Within TASK, Y2PdAg in P4/mmm, no. 123 is found to have an average DOS within approximately ±0.4 eV of the Fermi level of 0.587 states/eV per atom.
La4Zn4Si3Ge in C2, no. 5 was studied in MACE-MPA-0 (machine-learned potential), where its GH equals 49.55 GPa, its Young's modulus (Voigt–Reuss–Hill average) equals 120.0 GPa, its Γ-point frequency of the computational cell's topmost phonon branch equals 388.1 cm⁻¹, its ΔE_mix vs. I-4m2 LaZnSi and I-4m2 LaZnGe equals 1.369 meV per atom, its Voigt-Reuss-Hill Poisson ratio ν_VRH equals 0.211 and its polycrystalline P-wave velocity equals 4.769 km s⁻¹.
Within DFT-HSE06, the (100) surface of In4S3Se3 in C2 (19.6 Å film) is found to have a mean nearest-neighbour distance of 2.561 Å, an extent of the slab's atomic coordinates along the surface normal of 18.06 Å and a shortest interatomic distance of 2.476 Å.
AgBSe2 in P-1 was studied in v2-sregTM, where its direction-averaged hole mass mh (harmonic mean) equals 0.690 mₑ.